According to HSE06 + SOC, p-type carriers in MoWSeS3 in P3m1 has a thermopower S with 1e+18 carriers/cm³ at 600 K of 575 uV/K, a thermopower S with 1e+19 carriers/cm³ at 600 K of 378 uV/K, a thermopower S with 1e+20 carriers/cm³ at 600 K of 189 uV/K and a thermopower S with 1e+21 carriers/cm³ at 600 K of 70 uV/K.

According to DFT-HSE06, N 1s in PdN2O6 in P2_1/c has a binding energy below the valence band edge of 403.76 eV.

According to r2SCAN+rVV10, Rb4CaBr6 in R-3c (at 300 K) has an a-axis lattice thermal conductivity of a single 100 nm grain of 0.31 W m-1 K-1, a lattice thermal conductivity along the b axis within a single 100 nm grain of 0.31 W m-1 K-1 and a lattice thermal conductivity along the c axis within a single 100 nm grain of 0.44 W m-1 K-1.

At the DFT-r2SCAN level, NbZnO3F in C2/m (300 K) shows a κL of 5.0 W m-1 K-1, an isotopically pure κph of 5.0 W m-1 K-1, a lattice thermal conductivity of a polycrystal with 100 nm grains of 3.8 W m-1 K-1, a phonon thermal diffusivity of 2.0 mm²/s, an isochoric heat capacity per unit volume of 2.43 MJ/(m³ K) and a heat-capacity-weighted mean anharmonic linewidth relative to frequency (%) of 2.9.